{"compound": "Al2CS", "space_group": "R3m", "system": "(11-20) surface, 6.8 Å film", "method": "DFT-PBEsol", "surface energy [J/m²]": 1.16}
{"compound": "Ge2Si5", "space_group": "R3m", "system": "substitutional As on the Si site (As(Si)) (site 3 of 10), 1 in 30", "method": "DFT-PBEsol", "lattice constant a [Å]": 3.901, "lattice constant c [Å]": 66.59, "mean distance from the doped site to its 4 nearest neighbours [Å]": 2.442, "change in volume per atom [%]": 0.167}
{"compound": "Fe2SeTe", "space_group": "P-6m2", "system": "(11-20) slab, 6.0 Å film", "method": "DFT-PBE", "work function [eV]": 4.98}
{"compound": "HfMoCN", "space_group": "P3m1", "system": "(11-20) surface, 5.9 Å film", "method": "DFT-PBEsol", "mean distance to the nearest neighbour [Å]": 2.066, "distance between the film's outermost nuclei [Å]": 4.593, "shortest distance between two atoms [Å]": 1.978}
{"compound": "Na6S5O", "space_group": "P31m", "system": "neutral vacancy on the S sublattice (V(S)) (site 2 of 3), 36-atom cell, from the pure elements", "method": "DFT-PBEsol", "formation energy [eV]": 0.37}
{"compound": "Nb2WVO8", "space_group": "Cmm2", "system": "(010) surface, 3.4 Å film", "method": "DFT-r2SCAN", "remark": "not the ground state", "net magnetic moment [μB per atom]": 0.16}
{"compound": "polar orthorhombic ZrO2", "system": "substitutional F on the O site (F(O)) (3-fold site), 12.5% F", "method": "DFT-PBE", "lattice constant a [Å]": 5.314, "lattice constant b [Å]": 5.143, "lattice constant c [Å]": 5.180, "mean distance from the doped site to its 3 nearest neighbours [Å]": 2.290, "change in volume per atom [%]": 1.536}
{"compound": "lonsdaleite (C)", "space_group": "P63/mmc", "system": "(0001) surface, 6.2 Å film, hydrogen-capped", "method": "LAK", "ionization potential [eV]": 3.66}